Task: estimate the r2SCAN+rVV10 result for the band of the antisymmetric C-H stretch of CH3 bonded to In (4 modes per cell) at the reacting site after the step O-SiMe3* + InMe3 → O-InMe2* + SiMe4 (earlier: SiMe3(NMe2) binds at O-H and loses NMe2 as HNMe2) on SiO₂(101) (α-cristobalite, 4.9 single silanols/nm²) (1.6 nm² cell) (remark: the product may have lower forms).
Answer: mean bond distance of the stretching bonds 1.091 Å and Cartesian interatomic force constant along the bond 31.0 eV/Å²